DFT results

AM05 predicts that Cd$_{3}$Al$_{3}$SbAs$_{2}$Se$_{3}$ (space group Cm) (remark: doubtful: it includes the strain energy of another functional's geometry) has an energy of mixing from CdAlAsSe and CdAlSbSe in the R3m structure of 0.125 meV/atom. HSE06 gives Cd$_{3}$Al$_{3}$Sb$_{2}$AsSe$_{3}$ (space group Cm) (remark: doubtful: it includes the strain energy of another functional's geometry) an energy of mixing from CdAlAsSe and CdAlSbSe in the R3m structure of -0.183 meV/atom.